At the HSE06 at r2SCAN's lattice level, the (Si<sub>Hf</sub>–N<sub>i</sub>) defect complex in baddeleyite-type HfO<sub>2</sub> (charge +1, C1 symmetry) shows a bond length N-O (the shortest at the defect) of 1.400 Å and a mean distance from Si to 3 O neighbours (for the defect's Si) of 1.633 Å.